Calculated properties

Formula & Symmetry & Functional & Density of states within about 0.4 eV of the Fermi level [states/eV per atom] \\
\hline
orthorhombic Y$_{8}$AsPS$_{4}$ & Amm2 & DFT (PBEsol) & 0.569 \\